Calculated properties

Within DFT-LDA, a sheet of NiSO (bilayer, one layer rotated by 180°, O directly above O) is found to have an electronic DOS in a window of about ±0.2 eV centered on the Fermi energy of 0.409 states/eV per atom.